First-principles data

formula & symmetry & case & theory & result \\
\hline
SnNbGe2 & P-4m2 & - & LDA & density of states within about 0.2 eV of the Fermi level 0.763 states/eV per atom; mean Fermi velocity 3.518 10⁵ m/s \\
trigonal barium strontium oxide Ba₂SrO₃ & P3̄m1 & P = 1 GPa & rigid-ion Morse (force field) & volume 19.2 Å³/atom \\